{"formula": "4H-SiC", "case": "indium replacing silicon, Si_h site, net magnetic moment 1 μB when the charge is 0 and 0 μB when it is -1", "xc": "DD-r²SCAN", "remark": "such values missed their lab check", "Franck–Condon energy E_FC in final charge state 0, from the ground-state geometry of initial charge state -1 [eV]": 0.26, "Huang–Rhys factor S for relaxation in charge state 0 from the geometry of charge state -1": 3.9, "ħΩ (charge 0, 0/-1 configuration coordinate) [meV]": 53, "Franck–Condon energy E_FC in final charge state -1, from the ground-state geometry of initial charge state 0 [eV]": 0.33, "Huang–Rhys factor S for relaxation in charge state -1 from the geometry of charge state 0": 4.6, "ħΩ (charge -1, 0/-1 configuration coordinate) [meV]": 62}
{"formula": "α-cristobalite SiO2(101) with a surface NH2 density of 4.9 nm⁻²", "case": "N atom (in C9H24HfN3; bonded to 2 C and Hf; one of 2 alike) of the adsorbed product of the step N-H* + Hf(NEtMe)4 → N-Hf(NEtMe)3* + HNEtMe, surface coverage 0.61 nm⁻²", "xc": "r²SCAN ΔSCF on r²SCAN+rVV10 geometries", "remark": "not checked against measurements; one of several forms of this termination; the surface is metastable, as it has a lower form; the product may have lower forms", "ΔBE(N 1s) relative to N bonded to 2 C and 1 Hf in Hf(NEtMe)4(g) [eV]": -1.09, "N 1s BE shift due to initial-state effects, relative to N coordinated by 2 C and Hf in gas-phase TEMAH [eV]": -0.62, "contribution of final-state effects to the N 1s XPS shift relative to nitrogen bonded to 2 C and Hf in gaseous tetrakis(ethylmethylamido)hafnium [eV]": -0.47}
{"formula": "Ni(CH2CHCH2)2 on Ni-terminated delta-Ni2Si(100) (axes b < a < c)", "xc": "rev-vdW-DF2", "change in zero-point energy upon adsorption [eV]": -0.03, "net Bader charge of the adsorbate [e]": -0.48, "adsorption-induced work function change at a coverage of one adsorbate per 1.05 nm² [eV]": -0.81, "highest unscaled harmonic adsorbate frequency ω_max [1/cm]": 3102}
{"formula": "hydrogen-passivated Si(100)-2×1 surface with a single H on every dimer atom", "case": "surface Si atom (bonded to 3 Si, and to O of the adsorbate; level with the adsorbate-free surface's top heavy atom) beside reacted butanal (turned into C4H9O (with H from the slab, on Si)), surface coverage 0.85 nm⁻²", "xc": "r²SCAN ΔSCF on r²SCAN+rVV10 geometries", "remark": "other products may be lower", "Si 2p3/2 binding energy (referenced to the vacuum level of the adsorbate-free surface, calibrated to one measured line) [eV]": 104.68, "Si 2p3/2 chemical shift referenced to the substrate's own Si 2p3/2 line [eV]": 0.83, "Si 2p3/2 CLS in the initial-state approximation, relative to the substrate peak [eV]": 0.47, "final-state term of ΔE_B(Si 2p3/2) relative to the substrate peak [eV]": 0.36}
{"formula": "SiO(ads) on Rh(111)", "xc": "detailed balance with unit sticking on RPBE//rev-vdW-DF2", "remark": "the same calculation in rev-vdW-DF2 missed its lab check on binding energies", "desorption rate constant at 200 °C, log10(k/s⁻¹)": -9.9, "desorption rate constant at 300 °C, log10(k/s⁻¹)": -5.5, "desorption rate constant at 400 °C, log10(k/s⁻¹)": -2.4}
{"formula": "Ta(NtBu)(NEt2)3 adsorbed on bare Co(0001)", "case": "undissociated, 0.68 molecules/nm²", "xc": "r²SCAN+rVV10", "remark": "partly dissociated, with a bond stretched by over 18%", "substrate deformation energy E_def,sub [eV]": 0.76, "adsorbate deformation energy [eV]": 4.11, "interaction energy of the strained adsorbate and surface in the distortion/interaction analysis [eV]": -6.88, "nonlocal vdW term of the adsorption energy [eV]": -1.76}
{"formula": "the gas-phase dissociative electron attachment e⁻ + TiCl2(OEt) → TiCl2 + OEt⁻", "xc": "PBE0-D3(BJ)//ωB97X-D3(BJ)", "remark": "not checked against measurements", "thermochemical threshold at 0 K [eV]": 2.93}
{"formula": "SiH3Cl(ads) on clean Ir(111)", "case": "coverage 0.98 per nm², reacted: split into SiCl (on Ir) and 3 × H (on Ir), 3 Si-H bonds opened", "xc": "r²SCAN+rVV10", "nonlocal vdW term of the adsorption energy [eV]": -0.38}
{"formula": "polar orthorhombic ZrO2 (space group 29) with cation-site La at 12.5% and compensating O vacancies on 3.12% of the O sublattice", "case": "stress-free, Zr28La4O62 SQS supercell, one configuration", "xc": "r2SCAN", "remark": "not checked against measurements; the polar phase is strongly distorted", "calculated E_gap (counting any defect levels) [eV]": 4.09}
{"formula": "bare Ru(0001) surface", "case": "Cl atom (in Cl3Si; bonded to Si, and to Ru of the surface; one of 2 alike) of reacted SiCl4 (split into Cl3Si (on Ru) and Cl (on Ru)), surface coverage 0.99 nm⁻²", "xc": "RPBE ΔSCF on r²SCAN+rVV10 geometries", "remark": "not checked against measurements; other products may be lower", "Cl 2p3/2 CLS vs. Si-bonded Cl in gas-phase SiCl4 (WF of the adsorbate-free surface added) [eV]": -2.58}
{"formula": "atomic Cl adsorbed on hydroxylated monoclinic HfO2(-111), with 2.3 terminal OH and 2.3 bridging OH per nm²", "case": "coverage of 0.76 nm⁻²", "xc": "r²SCAN+rVV10", "length of the shortest adsorbate-to-surface Cl-Hf bond [Å]": 2.54, "O-H(surf)···Cl hydrogen bond length (shortest, H···Cl) [Å]": 2.40}
{"formula": "bare RuAl(110)", "case": "surface Al atom (bonded to 6 Ru and 3 Al, and to C and Co of the adsorbate; 0.1 Å below the adsorbate-free surface's top heavy atom) beside intact adsorbed dicobalt hexacarbonyl tert-butylacetylene, coverage 1.00 per nm²", "xc": "r²SCAN ΔSCF on r²SCAN+rVV10 geometries", "remark": "its lab check passed, but had no case like this; at best metastable, as a reacted form is lower", "Al 2p3/2 chemical shift referenced to the substrate's own Al 2p3/2 line [eV]": 0.39, "Al 2p3/2 CLS in the initial-state approximation, relative to the substrate peak [eV]": 0.47, "final-state term of ΔE_B(Al 2p3/2) relative to the substrate peak [eV]": -0.08}
{"formula": "an isolated pair of neutral Ti and Sn atoms", "case": "lowest electronic state found", "xc": "scalar-relativistic r²SCAN", "E(HOMO) at a distance of 0.6 Å [eV]": -3.74, "E(HOMO) at a distance of 0.7 Å [eV]": -3.39, "E(HOMO) at a distance of 0.8 Å [eV]": -2.42, "E(HOMO) at a distance of 0.9 Å [eV]": -3.88, "E(HOMO) at a distance of 1 Å [eV]": -3.90, "E(HOMO) at a distance of 1.1 Å [eV]": -4.17}
{"formula": "2H-MoS2", "sg": "P63/mmc", "case": "interstitial Cu, in the growth that favours it most, with chemical potentials relative to the elements of 0 eV for Cu", "xc": "r²SCAN+rVV10 with HSE06 band edges + a hydrogenic model with r²SCAN's band mass", "remark": "a lower state may be missing; not checked against measurements", "charge-state 0 formation energy (E_F at the VB maximum) [eV]": 1.52}
{"formula": "bare α-Al2O3(0001)", "case": "Hf atom (bonded to 4 I, and to 3 O of the surface) of intact adsorbed HfI4, coverage 0.73 per nm²", "xc": "HSE06 ΔSCF on r²SCAN+rVV10 geometries", "remark": "its lab check passed, but had no case like this; its calibration, in a metal, may not carry over; at best metastable, as a reacted form is lower; less sure for a transition metal in a compound", "Hf 4f7/2 binding energy (referenced to the vacuum level of the adsorbate-free surface, calibrated to one measured line) [eV]": 22.51}
{"formula": "reaction CH2FCHF(g) + e⁻ → CH2F⁺(g) + CHF(g) + 2e⁻", "case": "parent molecule: 1,2-difluoroethyl radical", "xc": "PBE0-D3(BJ)//ωB97X-D3(BJ)", "remark": "not checked against measurements", "thermochemical threshold at 0 K [eV]": 13.17}
{"formula": "gas-phase reaction SiI3OH → SiI2O + HI", "xc": "transition-state theory on r²SCAN-D4//PBE0-D3(BJ) with Lindemann falloff", "remark": "the same calculation in ωB97M-V missed its lab check on main-group rates; the saddle lies below the separated products", "common logarithm of the gas-phase rate coefficient in s⁻¹ at 300 °C, N2 pressure 100 Pa": -6.5}
{"formula": "amorphous 1:1:4 indium-gallium-zinc oxide", "case": "In atom (neighbours O at 2.08, 2.13, 2.15, 2.17 and 2.32 Å; nearest metal Ga at 3.02 Å; 3.09 Å from the defect) at an O vacancy (charge +1; the missing O was bonded to 2 In and 2 Zn; nearest metals In at 1.7 Å, Zn at 2.0 Å, Zn at 2.3 Å, Ga at 3.0 Å and In at 3.1 Å)", "xc": "LAK on r²SCAN geometries", "remark": "a learned potential made the glass; this form is never the stable one in HSE06", "s-orbital spin population in the atom's PAW sphere [electrons]": 0.001, "α minus β p-electron population in the atom's PAW sphere [electrons]": -0.001, "d-orbital spin population in the atom's PAW sphere [electrons]": 0.000}
{"formula": "aqueous half-reaction [PtCl(OH)3(H2O)2] + 2 H⁺ + 2 e⁻ ⇌ [PtCl(OH)(H2O)2] + 2 H2O", "xc": "PBE0-D3(BJ)/SMD//B3LYP-D4 with 12 explicit outer waters", "remark": "the method's mean absolute error on like measurements is 0.19 V", "standard redox potential (vs. SHE) [V]": 0.91}
{"formula": "free-standing ZrO2 slab (parent phase: tetragonal P42/nmc, orientation: (100), cation layers: 8)", "case": "indexed with a = 3.6 Å, b = 3.6 Å, c = 5.2 Å, O adatoms in a peroxo configuration, 1 per 37 Å² cell on each face", "xc": "r²SCAN+rVV10", "remark": "not checked against measurements; it may have no barrier to the lower form; rough, as the bare film leaves this phase; only metastable", "ΔE_rxn for bare film + O2 → surface peroxide, per O added (negative if exothermic) [eV]": 0.585}
{"formula": "Y,F-codoped monoclinic HfO2 (P21/c) with Y on 6.25% of cation sites and F on 3.12% of anion sites", "case": "stress-free, Hf30Y2O62F2 SQS supercell, one configuration", "xc": "HSE06", "tr(ε^S)/3 (static, relative)": 16.8, "smallest eigenvalue of the static ε_r tensor at zero strain change": 14.2, "median principal value of the static relative permittivity tensor, constant strain": 17.4, "largest eigenvalue of the static dielectric tensor at fixed strain": 18.7}
{"formula": "wurtzite GaN", "sg": "P63mc", "case": "sodium replacing gallium, charge 0, spin 1, about Cs symmetry, nucleus: N with 3 Ga at 1.87 to 1.88 Å and 1 Na at 2.18 Å, 3.64 Å from the atom with the most spin", "xc": "r²SCAN on HSE06 geometries", "remark": "in a test radical the isotropic part was over 25% off the all-electron value", "isotropic part of the nitrogen-14 hyperfine tensor [MHz]": 3.47, "b(¹⁴N) in A∥ = a + 2b [MHz]": 2.55}
{"formula": "pair of neutral Rh and Sb atoms in vacuum", "case": "collision: head-on, energy: CM frame, electronic state: lowest found", "xc": "scalar-relativistic LDA", "remark": "not checked against measurements", "internuclear separation at closest approach for E = 1000 eV [Å]": 0.710, "internuclear separation at closest approach for E = 3000 eV [Å]": 0.513}
{"formula": "electron-induced heterolytic cleavage SiCl2Br → SiClBr⁺ + Cl⁻ in the gas phase", "xc": "CCSD(T)//ωB97X-D3(BJ)", "remark": "not checked against measurements", "thermochemical threshold at 0 K [eV]": 8.70}
{"formula": "the gas-phase dissociation ZnH(NMe2) → Zn(NMe2) + H", "xc": "ωB97M-V//ωB97X-D3(BJ)", "remark": "not checked against measurements", "bond dissociation energy at 0 K [eV]": 3.52}
{"formula": "aqueous cleavage of the Si-B bond of Si(OH)3-BH3⁻ (a cluster model of boron-doped silicon) by HF2⁻", "case": "explicit solvation by 3 extra waters, 1 molar etchant, direct channel, not via an adduct", "xc": "r²SCAN-D4/SMD//B3LYP-D4", "remark": "this method missed its lab check; continuum solvation is poor at so high a charge", "G_rel of the reactant complex (RC) at 25 °C, with the infinitely separated reactants set to zero [kJ/mol]": 10.1, "Gibbs free energy of the first transition state (H transfer) relative to the separated reactants at 25 °C [kJ/mol]": 79.3, "free energy ΔG_int at 25 °C of the reaction intermediate prior to bond scission relative to the free reactants [kJ/mol]": 22.6, "Gibbs energy of the second transition state relative to the separated reactants (Si-F forms and Si-B breaks, 25 °C) [kJ/mol]": 59.7, "G_rel of the product complex (25 °C, reference: infinitely separated reactants) [kJ/mol]": -108.6}
{"formula": "surface reaction CH2NH2_ads → CHNH2_ads + H_ads on single-crystal Cu(111)", "xc": "RPBE//rev-vdW-DF2", "remark": "not checked against measurements", "reaction energy for separately adsorbed reactants and products [eV]": 0.47}
{"formula": "dissociative attachment of a free electron to an isolated CrS molecule producing Cr and S⁻", "xc": "ωB97M-V//ωB97X-D3(BJ)", "remark": "not checked against measurements; spin-contaminated", "thermochemical threshold at 0 K [eV]": 0.98}
{"formula": "reaction Co(iPr-dad)2(g) + 2 SiH2Cl2(g) → CoSi2(s) + 2 CH3CN(g) + 5 C2H2(g) + 2 HCN(g) + 7 H2(g) + 4 HCl(g)", "case": "iPr-dad: 1,4-diisopropyl-1,4-diazabutadiene", "xc": "rev-vdW-DF2", "remark": "this method missed its lab check, putting depositions too far uphill", "ΔE_rxn (electronic) [eV]": 21.11, "Δ_rG at 200 °C, p_i = 1 bar for every gas [eV]": 6.93, "Δ_rG at 300 °C, p_i = 1 bar for every gas [eV]": 4.47, "Δ_rG at 400 °C, p_i = 1 bar for every gas [eV]": 1.99}
{"formula": "amorphous 4:1:1 indium-gallium-zinc oxide", "case": "In atom (bonded to 5 O at 2.05 to 2.19 Å), melt-quench model no. 3, without defects", "xc": "r2SCAN", "remark": "such values missed their lab check, which had only other elements; a learned potential made the glass", "¹¹⁵In quadrupolar coupling constant C_Q [MHz]": -184, "EFG asymmetry parameter η": 0.79}
{"formula": "surface-bound SiI3CH3 on silicon-terminated Mo3Si(110)", "xc": "rev-vdW-DF2", "remark": "this method missed its lab check on binding energies", "harmonic Gibbs free energy of adsorption at 10 Pa and 200 °C [eV]": -0.80, "harmonic Gibbs free energy of adsorption at 10 Pa and 300 °C [eV]": -0.53, "harmonic Gibbs free energy of adsorption at 10 Pa and 400 °C [eV]": -0.26}
{"formula": "zinc-blende AlP", "sg": "F-43m", "case": "H on P's site, neutral, H relaxed off the site, like an interstitial beside a vacancy, 1e20 defects/cm³, 300 K, relaxation-time approximation", "xc": "PBEsol (partly with r²SCAN force constants) + T-matrix and Boltzmann transport", "remark": "the same calculation in r2SCAN missed its lab check", "frequency up to which the spectral thermal conductivity integrates to 50% of κ_lat [THz]": 2.0, "cutoff phonon mean free path for 50% accumulation of κ_lat [nm]": 94}